Simulation summary

At the r2SCAN (VASP) level, substitutional In on the Si site at the (111) intrinsic stacking fault in carborundum (SiC) (space group F-43m) (charge state -1) (remark: not checked against measurements; uncertain by about 0.01 eV from the potential step across the fault) shows a dopant segregation energy at the site closest to the fault plane, taken from the side of the polar fault with the lower dopant energy, negative values meaning segregation is favored of 0.034 eV and a dopant segregation energy at the most favorable site near the fault, taken from the side of the polar fault with the lower dopant energy, negative values meaning segregation is favored of -0.043 eV.
According to PBEsol on r2SCAN geometries, Zn substituting for Ru at the (111) coherent twin boundary in elemental ruthenium (Ru) (space group Fm-3m) (remark: not checked against measurements; the reference site may not be converged) has a ΔE_seg (site adjacent to the fault plane, nearest position, negative = segregation favored) of 0.122 eV and an E_seg at the most stable site near the fault, negative for binding of -0.086 eV.
According to r²SCAN, substitutional Re on the Cu site at the (111) intrinsic stacking fault in copper (Cu) (space group Fm-3m) (remark: not checked against measurements) has a ΔE_seg (site adjacent to the fault plane, nearest position, negative = segregation favored) of 0.072 eV and an E_seg at the most stable site near the fault, negative for binding of -0.018 eV.